First-principles data

Pd₃Ge [Pnma, No. 62] by vdW-DF-cx => N(E) within ~0.4 eV of EF 0.304 states/eV per atom
CaCo₂BP [I4mm, No. 107], (100) surface plane, 3.6 Å film by HSE12s => computed energy band gap 0.00 eV